DFT results

Task: estimate the MS-PBEl result for the (1 0 0) surface of Mg4Ag3 in I4/mmm (d_slab = 8.3 Å) (remark: doubtful: it includes the strain energy of another functional's geometry).
Answer: surface energy σ 1.04 J m-2

Q: What does DD-r2SCANH give for tellurium on the gallium site in zinc-blende GaN (substitution level 1/16)?
A: The computed largest gap near E_F is 1.731 eV and the computed electronic gap between occupied and empty levels is 0.000 eV.
In the lab, undoped GaN (zincblende, F-43m) shows a band gap of 3.3 eV (0 K).

Q: What does r2SCAN+rVV10 give for scandium on the vanadium site in zircon-type YVO4 (substitution level 1/6)?
A: The substitution energy E_sub is 4.82 eV.

Task: estimate the hybrid DFT (HSE06) result for the neutral niobium vacancy (site 2 of 2) in HfTa3Nb2N6 in P3m1 (periodic cell with 48 atoms).
Answer: mean density of states in a window of roughly ±0.4 eV centred on E_F 0.198 states/eV per atom

Task: estimate the RS-DDH result for a neutral Cu interstitial in Hf5SSe9 in P3m1 (60-atom cell).
Answer: computed largest gap near E_F 0.644 eV and computed electronic gap between occupied and empty levels 0.000 eV

Q: What does hybrid DFT (HSE06) give for the (100) surface of Tl2ZnF4 in I4/mmm (4.1 Å film)?
A: The surface energy σ is 0.18 J m-2.

Q: What does r2SCAN+rVV10 give for Sc2MoCr in P4mm?
A: The mean density of states in a window of roughly ±0.4 eV centred on E_F is 0.899 states/eV per atom.

Q: What does hybrid DFT (HSE06) give for lutetium on the yttrium site in Y2RuNi in P4/mmm (substitution level 1/16)?
A: The substitution energy E_sub is -0.18 eV.